Simulation summary

* AlB2-type ZrB₂, +1.2% uniaxial deformation along [112̄0]: DFT (PBE) average DOS within approximately ±0.2 eV of the Fermi level 0.108 states/eV per atom, E_strain 2.288 meV per atom, uniaxial stress (tension positive) 6.056 GPa
* Mo1 N2 V1 (P4/mmm): DFT (PBEsol) average DOS within approximately ±0.2 eV of the Fermi level 0.808 states/eV per atom, mean carrier speed at the Fermi energy 3.950 10⁵ m/s
* rock-salt HfN: DFT (PBEsol) average DOS within approximately ±0.2 eV of the Fermi level 0.310 states/eV per atom, mean carrier speed at the Fermi energy 10.76 10⁵ m/s
* ThCr2Si2-type SrCo₂P₂: DFT (PBEsol) average DOS within approximately ±0.2 eV of the Fermi level 0.684 states/eV per atom, spin polarisation near the Fermi level 28.39 %, maximum local spin moment 0.392 Bohr magnetons